{"compound": "K1 Li1 O2 Zn1", "space_group": "P3m1", "method": "DD-r²SCANH with spin-orbit coupling", "theoretical E_gap [eV]": 5.00}
{"compound": "BaIn2", "space_group": "P6/mmm", "method": "r²SCAN", "cell volume per atom [A^3/atom]": 36.3}